Calculated properties

crystal & system & functional & remark & energy relative to 0.25 rutile TiO2 + 0.75 rutile GeO2 [meV per formula unit] \\
\hline
rutile TiO$_2$ supercell (8 formula units) with 6 Ge substituting for Ti & single quasi-random supercell, zero stress & DFT-PBEsol & not checked against measurements & 68.3 \\